DFT results

crystal, case, method, result
free pair of neutral rubidium and lutetium atoms, "lowest electronic state found, positive if the Lu end is positive", scalar-relativistic r2SCAN, dipole moment (0.8 Å apart) -3.33 D; dipole moment (0.9 Å apart) -2.32 D; dipole moment (1 Å apart) -1.56 D; dipole moment (1.1 Å apart) -1.21 D; dipole moment (1.2 Å apart) -0.27 D; dipole moment (1.3 Å apart) -0.25 D
gaseous MoOCl3, name: trichlorooxomolybdenum, ωB97M-V without VV10//ωB97X-D3(BJ), dipole moment 0.87 D
gaseous BH2OCH(CH2N(CH3)2)(CH3), -, PBE0-D3(BJ), dipole moment 5.02 D; HOMO energy -6.63 eV; calculated HOMO-LUMO gap 6.27 eV; zero-point energy 517.7 kJ/mol; standard entropy at 298 K 377 J/(mol K)
gaseous SnMe3(OSiMe3), -, PBE0-D3(BJ), dipole moment 2.00 D; HOMO energy -7.35 eV; calculated HOMO-LUMO gap 6.87 eV; zero-point energy 585.3 kJ/mol; standard entropy at 298 K 562 J/(mol K); harmonic wavenumber of the strongest infrared band 984 cm-1